Calculated properties

| Compound | Symmetry | Case | observed | Functional | Remark | Result |
|---|---|---|---|---|---|---|
| GaAlGe2Si4Te2 | P3m1 | - | - | r2SCAN+rVV10 | - | volume 24.6 Å³/atom |
| Rb2K3TlCd2Ga2Se8 | P21, No. 4 | - | - | r²SCAN | - | shear modulus 9 GPa; Young's modulus 24 GPa |
| PbTi2SnO6 | R3m, No. 160 | - | - | DD-r2SCANH with spin-orbit coupling | - | calculated band gap 2.93 eV |
| LiRh2Ga3 | P-3m1, No. 164 | spin-orbit: if heavy | - | r²SCAN | - | resistivity at 300 K of a square wire 8 nm wide in r2SCAN, with any correction for spin-orbit coupling 26.7 μΩ cm |
| SrLaTiTaO4N2 | P21, No. 4 | - | - | HSE | - | calculated least direct gap 2.80 eV; calculated band gap with spin-orbit coupling 2.66 eV; density 7.22 g/cm³; energy above competing phases 27 meV/atom |
| ZrNiGe | P-62m, No. 189 | - | - | r²SCAN | - | net moment 0.00 μB/atom |
| LiAl3SiAs2 | P3m1, No. 156 | - | - | DD-RSH-CAM with spin-orbit coupling | - | calculated excess of the least direct gap over the band gap by DD-RSH-CAM 0.73 eV |
| ScGaN2 | Pmc21 | - | - | r2SCAN, of the electrons alone, at long wavelengths | - | birefringence 0.036; refractive index 2.437 |
| CoNi3H6 | P1 | (112) surface | - | r²SCAN | - | surface energy 0.98 J/m2 |
| ZnBe3Te4 | I-42m, No. 121 | - | - | r2SCAN+rVV10 | - | net moment 0.00 μB/atom |
| Mo3Te2Se4 (2 0 -3) | Cm, No. 8 | - | - | r2SCAN+rVV10 | may be polar | surface energy 0.67 J/m2 |
| SrMn2O3 | P-3m1, No. 164 | - | - | r2SCAN+U | - | shear modulus 51 GPa; Young's modulus 136 GPa |
| CuNb2HSe2S2 | Pmma, No. 51 | - | - | an independent-particle absorption spectrum (r2SCAN, shifted to HSE06's gap) | - | calculated height of the onset of absorption above the band gap 0.85 eV; birefringence at 589 nm 0.757; refractive index at 589 nm 4.21 |
| AgMgBeAlTe4 | Pc, No. 7 | - | - | HSE | - | calculated band gap 2.88 eV |
| Ca3Mn2W2O12 | P1, No. 1 | - | - | r2SCAN+U | - | lowest optical vibration at Γ 91 cm⁻¹ |
| Mo2CrSi2B6P12 | C2, No. 5 | - | - | HSE | - | energy of formation -0.18 eV/atom |
| PrVO4 | P21/c | temperature: 300 | - | HSE | - | lattice thermal conductivity along c at 300 K by the Boltzmann equation in HSE06 2.28 W/(m K) |
| La3YO6 | R-3, No. 148 | - | - | r²SCAN | - | energy of formation -3.73 eV/atom |
| strontium metatantalate (SrTa2O6) | C2/m, No. 12 | - | - | HSE | - | energy of formation -3.09 eV/atom |
| scandium(III) sulfide (Sc2S3) | Fddd, No. 70 | temperature: 300 | - | Boltzmann equation in PET-MAD, on a structure that the potential relaxed and DFT didn't | - | share of the lattice thermal conductivity that is tunnelling between modes at 300 K by the Boltzmann equation in a learned potential 7.07 %; share of the heat-carrying phonons' scattering that is by four-phonon collisions at 300 K by the Boltzmann equation in a learned potential 3.4 %; free path beyond which half of the heat is carried at 300 K by the Boltzmann equation in a learned potential 44.6 nm; lattice thermal conductivity along a at 300 K by the Boltzmann equation in a learned potential 5.95 W/(m K); lattice thermal conductivity along b at 300 K by the Boltzmann equation in a learned potential 4.91 W/(m K); lattice thermal conductivity along c at 300 K by the Boltzmann equation in a learned potential 5.65 W/(m K) |
| delafossite silver aluminate | R-3m, No. 166 | temperature: 600, bands: hse06, doping: 21 | - | Boltzmann transport at a constant relaxation time (r2SCAN's bands fitted to HSE06's, with spin-orbit coupling) | - | Seebeck coefficient with 10²¹ electrons per cm³ at 600 K from the bands alone -49 μV/K; conductivity mass with 10²¹ electrons per cm³ at 600 K 0.74 mₑ; complexity factor with 10²¹ electrons per cm³ at 600 K 1.2; peak power factor with electrons at 600 K for 10 fs 12.0 μW/(cm K²); peak power factor with electrons at 600 K for 10 fs along the best axis 26.0 μW/(cm K²); ratio of the best axis's peak power factor with electrons at 600 K to the worst axis's at that doping 5.3 |
| Zn7CoTe8 | Pmm2, No. 25 | - | - | r2SCAN+rVV10 | - | free path beyond which half of the heat is carried at 300 K by the Boltzmann equation in r2SCAN 572.5 nm; share of the heat-carrying phonons' scattering that is by four-phonon collisions at 300 K by the Boltzmann equation in r2SCAN 19.5 %; share of the lattice thermal conductivity in r2SCAN with dispersion forces at 300 K that is left in grains of 50 nm 23 % |
| ZnS | P42/mnm | - | ZnS (phase not stated): band gap 3.7 eV (0 K) | HSEsol | - | calculated band gap 3.43 eV |
| NdPaO4 | R-3m, No. 166 | - | - | r2SCANh | - | static permittivity 20.4 |